Calculated properties

MnFeGe4 (space group I422) (+2% biaxial strain in the (100) plane) was studied in SevenNet-l3i5 (machine-learned potential), where its energy relative to the unstrained structure equals 5.674 meV atom⁻¹ and its mean biaxial stress (tension positive) equals 3.006 GPa.
Within PET-OMat-S (machine-learned potential), LuSbPNF2 (space group Pm) (+2.4% biaxial strain in the (010) plane) is found to have an energy relative to the unstrained structure of 7.891 meV atom⁻¹ and a mean biaxial stress (tension positive) of 2.716 GPa.
Within Stillinger-Weber (force field), a two-dimensional crystal of WSSe (+1.5% uniaxial strain along a shortest lattice vector, other dimensions held) is found to have an energy relative to the unstrained structure of 2.616 meV atom⁻¹ and a uniaxial stress (tension positive) of 1.846 N/m.
Within MACE-MPA-0 (machine-learned potential), Hf3Zr2TiN6 (space group Cm) (+1% uniaxial strain along [100], other dimensions held) is found to have an energy relative to the unstrained structure of 1.610 meV atom⁻¹ and a uniaxial stress (tension positive) of 4.366 GPa.
MnP-type iron monoarsenide (space group Pnma) (+3.6% shear strain between [001] and [100]) was studied in PET-OMat-S (machine-learned potential), where its energy relative to the unstrained structure equals 6.310 meV atom⁻¹ and its τ_shear equals 4.168 GPa.
InAlN2 (space group P3m1) (-1% biaxial strain in the (11-20) plane) was studied in DFT-PBE, where its energy relative to the unstrained structure equals 2.500 meV atom⁻¹ and its mean biaxial stress (tension positive) equals -3.003 GPa.
La2C3 (space group I-43d) (-0.5% uniaxial strain along [111]) was studied in MACE-MPA-0 (machine-learned potential), where its energy relative to the unstrained structure equals 0.137 meV atom⁻¹ and its uniaxial stress (tension positive) equals -0.516 GPa.
Within PET-OMat-S (machine-learned potential), a two-dimensional crystal of aluminum trichloride (-1% biaxial strain in its plane) is found to have an energy relative to the unstrained structure of 1.345 meV atom⁻¹ and an avg. in-plane σ2D (tension > 0) of -0.560 N/m.
Within PET-OMAD-S (machine-learned potential), tetragonal WO3 (space group P4/ncc) (+3% biaxial strain in the (100) plane) is found to have an energy relative to the unstrained structure of 13.35 meV atom⁻¹ and a mean biaxial stress (tension positive) of 4.879 GPa.
Within MACE-MPA-0 (machine-learned potential), potassium aurate(III) (space group Cmcm) (-2% uniaxial strain along [001]) is found to have an energy relative to the unstrained structure of 3.451 meV atom⁻¹ and a uniaxial stress (tension positive) of -2.587 GPa.
Within SevenNet-0+D3(BJ) (machine-learned potential), TiSnS4 (space group P-3m1) (-1.6% biaxial strain in the (0001) plane) is found to have an energy relative to the unstrained structure of 5.230 meV atom⁻¹ and a mean biaxial stress (tension positive) of -2.667 GPa.
CuIn2Se3Br (space group P1) (-1% uniaxial strain along [100]) was studied in DFT-PBE, where its energy relative to the unstrained structure equals 0.202 meV atom⁻¹ and its uniaxial stress (tension positive) equals -0.156 GPa.